r2SCAN+rVV10 gives BiAsSeTe₂ in R3̄m a lowest ω_opt(Γ) (< 0 if imaginary) of 14.77 cm⁻¹.

PET-OMAD-S (machine-learned potential) gives In4P2AsSb in P3m1 (-3% biaxial strain in the (0001) plane, other dimensions held) a lowest ω_opt(Γ) (< 0 if imaginary) of 26.05 cm⁻¹.

optPBE-vdW gives PtK₂As₂ in Cmcm (on the lattice of K2PtP2) a lowest ω_opt(Γ) (< 0 if imaginary) of 14.76 cm⁻¹.

GGA-PBEsol gives Hf3Pt2 in P-3m1 a lowest ω_opt(Γ) (< 0 if imaginary) of 66.27 cm⁻¹.

r2SCAN+D3(BJ)-ATM predicts that CdZnLi₂Rb₂Se₄ in C222 has a lowest ω_opt(Γ) (< 0 if imaginary) of 56.99 cm⁻¹, a ⟨ε_∞⟩ of 4.657 and a n_avg (long-wavelength limit, mean over directions) of 2.158.

GGA-PBEsol predicts that BeBa₃N₂O in P4/mmm has a lowest ω_opt(Γ) (< 0 if imaginary) of -45.02 cm⁻¹.

GFN1-xTB (tight binding) gives InGa3P2As2 in P3m1 (at 2 GPa) a lowest ω_opt(Γ) (< 0 if imaginary) of 30.87 cm⁻¹.

GGA-PBEsol predicts that Al₂In₅P₇ in R3m has a lowest ω_opt(Γ) (< 0 if imaginary) of 32.22 cm⁻¹.

r2SCAN meta-GGA predicts that dipotassium diselenide (KSe) in P6̄m2 has a lowest ω_opt(Γ) (< 0 if imaginary) of 69.68 cm⁻¹, a directionally averaged lattice thermal conductivity κ_L at 300 K of 0.784 W/(m·K), a lattice contribution to the thermal conductivity normal to the c axis at 300 K of 0.878 W/(m·K), a κ_L along the c axis at 300 K of 0.594 W/(m·K) and an orientation-averaged phonon thermal conductivity at 300 K for isotopically pure material of 0.786 W/(m·K).

MACE-MPA-0 (machine-learned potential) gives Al₄SiGe₃O₁₄ in R3̄m a lowest ω_opt(Γ) (< 0 if imaginary) of -248.6 cm⁻¹.

GGA-PBEsol predicts that ilmenite-type zinc metasilicate in R3̄ (-2.25% uniaxial strain along [1-100], other dimensions held) has a lowest ω_opt(Γ) (< 0 if imaginary) of 148.6 cm⁻¹.

PET-OMAD-S+D3(BJ) (machine-learned potential) gives Al₆P₅As in P3m1 a lowest ω_opt(Γ) (< 0 if imaginary) of 51.93 cm⁻¹, a directionally averaged lattice thermal conductivity κ_L at 300 K of 40.50 W/(m·K), a lattice contribution to the thermal conductivity normal to the c axis at 300 K of 46.88 W/(m·K), a κ_L along the c axis at 300 K of 27.73 W/(m·K) and an orientation-averaged phonon thermal conductivity at 300 K for isotopically pure material of 40.50 W/(m·K).